Calculated properties

HfZrS2Se2 [C2] was studied in LDA, where its electron effective mass equals 0.87 m_e. Within LDA, an ultrathin sheet of beta-GaS [P63/mmc, no. 194] (3L) (remark: doubtful) is found to have an electron effective mass of 0.54 m_e. Within optB88-vdW, monoclinic K6Au2Si3Ge5 [Pm, no. 6] is found to have an electron effective mass of 0.81 m_e. LiAgS [I4/mmm] was studied in PBE, where its electron effective mass equals 0.36 m_e. monoclinic Sc4AlInN6 [Pm, no. 6] was studied in PBE (remark: doubtful), where its electron effective mass equals 0.40 m_e. Ti3GeN4O2 [P1] was studied in AM05, where its electron effective mass equals 2.25 m_e. Within PBEsol, rhombohedral Mg6TeSeO12 [R-3, no. 148] is found to have an electron effective mass of 0.49 m_e. Within PBE, cubic SiGeC4N8 [P-43m, no. 215] (remark: doubtful) is found to have an electron effective mass of 1.15 m_e. hexagonal LiY3S3Te2 [P-62m, no. 189] was studied in PBEsol (remark: doubtful), where its electron effective mass equals 2.23 m_e. Within rVV10, an ultrathin sheet of monoclinic Hf2ZrS2Se4 [Cm, no. 8] (2L) (remark: doubtful) is found to have an electron effective mass of 0.42 m_e. monoclinic Zr2TiSi3O12 [P2, no. 3] was studied in SCAN, where its electron effective mass equals 2.09 m_e. Within LDA, monoclinic Bi2Sb2Te5Se [Cm, no. 8] is found to have an electron effective mass of 0.12 m_e. MgPbO2 [P4mm] was studied in rev-vdW-DF2, where its electron effective mass equals 0.58 m_e. Within PBE, WSTe [P-3m1] (remark: doubtful: the gap is so narrow that the bands may be inverted) is found to have an electron effective mass of 0.69 m_e. monoclinic HfSSe [P2/m, no. 10] was studied in LDA, where its electron effective mass equals 0.41 m_e. 2H-MoTe2 [P63/mmc, no. 194] was studied in PBEsol, where its electron effective mass equals 0.49 m_e. Within PBE+D3, SiCO4 [Cc] is found to have an electron effective mass of 0.58 m_e. HfSn2S5Se [Cm] was studied in LDA (remark: doubtful: the gap is so narrow that the bands may be inverted), where its electron effective mass equals 0.59 m_e. Ag2Bi2TeSCl4 [Amm2] was studied in revPBE+D3(BJ), where its electron effective mass equals 0.34 m_e. rhombohedral LiBiO3 [R-3, no. 148] was studied in rSCAN, where its electron effective mass equals 0.38 m_e. tetragonal Tl4In4ICl3Br4 [I4mm, no. 107] was studied in PBE (remark: doubtful), where its electron effective mass equals 0.30 m_e. Pb3SnGe2P6 [P31m] was studied in r2SCAN+D3(BJ), where its electron effective mass equals 0.33 m_e. 2H-WTe2 [P63/mmc] was studied in r2SCAN+rVV10, where its electron effective mass equals 0.43 m_e. A sheet of ZrNCl [R-3m] (1 layer) was studied in LDA, where its electron effective mass equals 0.59 m_e.